First-principles data

crystal & space group & theory & computed band gap [eV] \\
\hline
BaRu₂AsP & I4mm & PBEsol+DMFT & 0.00 \\